Crystal; Case; Functional; net Bader charge on the Ir atom [e]; Total net charge on the ligands (Bader) [e]; Displacement of the Ir atom toward the vacuum [Å]; d_min(Ir–surface) [Å]; Number of remaining Ir–surface bonds
Ir(111) with an adatom; added Ir atom (originally bonded to 3 Ir) carrying 2 acac, 1.59 nm² cell; r2SCAN+rVV10; 0.57; -1.05; 0.00; 2.45; 3